TaNb5S4O4 (space group Pm) by GGA-PBE (remark: doubtful: the cell and its end members may not have kept one structure) -> energy relative to the composition-weighted average of Nb3S2O2 and Ta3S2O2 in their Pm forms -2.838 meV/atom